First-principles data

Compound	Space group	Theory	Energy of mixing from Cs2TaOCl5 and Cs2TaOBr5 in the I4mm structure [meV/atom]
tetragonal Cs2TaOBr4Cl	I4mm	DFT (LDA)	6.981